First-principles data

compound  symmetry  case  theory  remark  result
OZn  -  Zn vacancy (VZn), charge +1, spin 3/2, about C3v symmetry, nucleus: O with 4 Zn at 1.95 to 1.98 Å, 3.04 Å from the atom with the most spin, mean of 6 alike  r2SCAN on HSE06 geometries  in a test radical the isotropic part was over 25% off the all-electron value  isotropic ¹⁷O hyperfine coupling a -1.34 MHz; axial ¹⁷O hyperfine coupling b (A∥ = a + 2b) -2.24 MHz
monoclinic HfO2  P21/c, monoclinic  W interstitial (W_{i}), charge +1, spin 1/2, about C1 symmetry, nucleus: O with 4 Hf at 2.13 to 2.35 Å, 2.85 Å from the atom with the most spin  DFT-HSE06  -  isotropic ¹⁷O hyperfine coupling a -30.6 MHz; axial ¹⁷O hyperfine coupling b (A∥ = a + 2b) -6.57 MHz; quadrupole coupling eQVzz/h of ¹⁷O 0.60 MHz; field-gradient asymmetry η 0.78; net spin on the atom (in its Voronoi cell) 0.059 electrons; net s spin on the atom (in its PAW sphere) 0.004 electrons
GaInO4Zn  P2/m, monoclinic  vacancy–Hf defect pair (VZn–HfIn), Ga and Zn ordered in rows, charge 0, spin 1/2, on the In site with 6 O at a mean 2.19 Å, about C1 symmetry, nucleus: O with 1 Hf at 2.00 Å and 2 In at 2.11 Å, 3.06 Å from the atom with the most spin  DD-PBE0 on HSE06 geometries  this charge is never the stable one  isotropic ¹⁷O hyperfine coupling a -6.44 MHz; axial ¹⁷O hyperfine coupling b (A∥ = a + 2b) -4.10 MHz; net spin on the atom (in its Voronoi cell) 0.022 electrons
alpha-quartz SiO2  P3221  Ge on Si's site next to a vacancy of O, charge -1, spin 1/2, about C1 symmetry, nucleus: O with 1 Si at 1.57 Å and 1 Ge at 1.87 Å, 1.87 Å from the atom with the most spin  DD-PBE0 on HSE06 geometries  a lower, rearranged state exists  isotropic ¹⁷O hyperfine coupling a -153 MHz; axial ¹⁷O hyperfine coupling b (A∥ = a + 2b) -13.4 MHz; quadrupole coupling eQVzz/h of ¹⁷O -5.14 MHz; net spin on the atom (in its Voronoi cell) 0.097 electrons
AsGa  -  vacancy–O defect pair (VGa–OAs), charge -1, spin 1/2, about Cs symmetry, nucleus: O with 3 Ga at 2.00 Å, part of the defect, 4.35 Å from the atom with the most spin  r2SCAN on HSE06 geometries  in a test radical the isotropic part was over 25% off the all-electron value  isotropic ¹⁷O hyperfine coupling a -0.23 MHz; axial ¹⁷O hyperfine coupling b (A∥ = a + 2b) -0.32 MHz
β-Ga2O3  C2/m  Mg on Ga's site, charge 0, spin 1/2, on the Ga site with 6 O at a mean 2.00 Å, about C1 symmetry, nucleus: O with 2 Ga at 1.81 to 1.82 Å and 1 Mg at 1.98 Å, 2.86 Å from the atom with the most spin  r2SCAN on HSE06 geometries  in a test radical the isotropic part was over 25% off the all-electron value  isotropic ¹⁷O hyperfine coupling a -10.8 MHz; axial ¹⁷O hyperfine coupling b (A∥ = a + 2b) -11.4 MHz
α-Al2O3  R-3c, rhombohedral  H–C defect pair (H_{i}–C_{O}), charge 0, spin 1/2, about C1 symmetry, nucleus: O with 4 Al at 1.87 to 1.99 Å, 2.7 Å from the atom with the most spin  r2SCAN on HSE06 geometries  in a test radical the isotropic part was over 25% off the all-electron value  isotropic ¹⁷O hyperfine coupling a -24.6 MHz; axial ¹⁷O hyperfine coupling b (A∥ = a + 2b) -6.80 MHz
MgO  -  H–H defect pair (H_{i}–H_{i}), charge +1, spin 1/2, about D2h symmetry, nucleus: O with 1 H at 1.11 Å and 4 Mg at 2.02 to 2.14 Å, with the most spin, mean of 2 alike  DFT-HSE06  this charge is never the stable one  isotropic ¹⁷O hyperfine coupling a -191 MHz; axial ¹⁷O hyperfine coupling b (A∥ = a + 2b) -38.8 MHz; quadrupole coupling eQVzz/h of ¹⁷O -5.30 MHz; field-gradient asymmetry η 0.07; net spin on the atom (in its Voronoi cell) 0.223 electrons; net s spin on the atom (in its PAW sphere) 0.022 electrons
ordered Hf0.5Zr0.5O2  Pc, monoclinic  Mg-on-Hf substitution (MgHf), polar orthorhombic phase, Hf and Zr in alternate (001) planes, charge -1, spin 1/2, about C1 symmetry, nucleus: O with 2 Zr at 2.05 to 2.14 Å and 1 Hf at 2.14 Å, 2.79 Å from the atom with the most spin  DD-PBE0 on HSE06 geometries  -  isotropic ¹⁷O hyperfine coupling a -5.00 MHz; axial ¹⁷O hyperfine coupling b (A∥ = a + 2b) -4.21 MHz; quadrupole coupling eQVzz/h of ¹⁷O 2.19 MHz; net spin on the atom (in its Voronoi cell) 0.022 electrons
monoclinic ZrO2  P21/c  vacancy of O, charge +1, spin 1/2, on the O site with 3 Zr at a mean 2.09 Å, about C1 symmetry, nucleus: O with 4 Zr at 2.13 to 2.31 Å, 6.09 Å from the atom with the most spin  PBEsol on HSE06 geometries  -  isotropic ¹⁷O hyperfine coupling a -13.8 MHz; axial ¹⁷O hyperfine coupling b (A∥ = a + 2b) -1.41 MHz; quadrupole coupling eQVzz/h of ¹⁷O -0.91 MHz; net spin on the atom (in its Voronoi cell) 0.011 electrons
β-N4Si3  P63/m, hexagonal  O–O defect pair (O_{i}–O_{i}), charge -1, spin 1/2, about C1 symmetry, nucleus: O with 2 Si at 1.59 to 1.79 Å, part of the defect, 2.64 Å from the atom with the most spin  PBEsol on HSE06 geometries  -  isotropic ¹⁷O hyperfine coupling a 0.07 MHz; axial ¹⁷O hyperfine coupling b (A∥ = a + 2b) 0.22 MHz; quadrupole coupling eQVzz/h of ¹⁷O 4.09 MHz; net spin on the atom (in its Voronoi cell) -0.003 electrons
rutile (O2Ti)  -  O vacancy (VO), charge +1, spin 1/2, about Cs symmetry, nucleus: O with 3 Ti at 1.87 to 1.99 Å, 1.99 Å from the atom with the most spin  PBEsol on HSE06 geometries  the defect's images may have set the spin's place; its structure isn't quite that of the measured centre  isotropic ¹⁷O hyperfine coupling a 4.73 MHz; axial ¹⁷O hyperfine coupling b (A∥ = a + 2b) -2.26 MHz; net spin on the atom (in its Voronoi cell) 0.015 electrons
c-In2O3  -  F–Ge defect pair (F_{i}–Ge_{In}), charge +1, spin 1/2, on the In site with 6 O at a mean 2.18 Å, about C1 symmetry, nucleus: O with 1 Ge at 2.00 Å and 3 In at 2.21 to 2.28 Å, 2.38 Å from the atom with the most spin  DD-PBE0 on HSE06 geometries  a lower, rearranged state exists  isotropic ¹⁷O hyperfine coupling a -26.5 MHz; axial ¹⁷O hyperfine coupling b (A∥ = a + 2b) -23.6 MHz; quadrupole coupling eQVzz/h of ¹⁷O -2.91 MHz; net spin on the atom (in its Voronoi cell) 0.135 electrons
ZrSiO4  I41/amd  vacancy of O, charge -1, spin 1/2, about Cs symmetry, nucleus: O with 1 Si at 1.64 Å and 2 Zr at 2.11 to 2.25 Å, 2.25 Å from the atom with the most spin  DD-PBE0 on HSE06 geometries  -  isotropic ¹⁷O hyperfine coupling a 1.11 MHz; axial ¹⁷O hyperfine coupling b (A∥ = a + 2b) -1.52 MHz; quadrupole coupling eQVzz/h of ¹⁷O -3.44 MHz; net spin on the atom (in its Voronoi cell) 0.023 electrons
Si2N2O  Cmc21  C on N's site next to C on N's site, charge +1, spin 1/2, about C1 symmetry, nucleus: O with 2 Si at 1.59 to 1.63 Å, 2.77 Å from the atom with the most spin  PBEsol on HSE06 geometries  this charge is never the stable one  isotropic ¹⁷O hyperfine coupling a -20.6 MHz; axial ¹⁷O hyperfine coupling b (A∥ = a + 2b) -4.54 MHz; quadrupole coupling eQVzz/h of ¹⁷O -4.47 MHz; net spin on the atom (in its Voronoi cell) 0.026 electrons
hexagonal La2O3  P-3m1  vacancy of O, charge -2, spin 1, on the O site with 4 La at a mean 2.39 Å, about C3v symmetry, nucleus: O with 4 La at 2.35 to 2.48 Å, 7.78 Å from the atom with the most spin  DD-PBE0 on HSE06 geometries  -  isotropic ¹⁷O hyperfine coupling a 2.38 MHz; axial ¹⁷O hyperfine coupling b (A∥ = a + 2b) 0.17 MHz; quadrupole coupling eQVzz/h of ¹⁷O -0.54 MHz; net spin on the atom (in its Voronoi cell) -0.003 electrons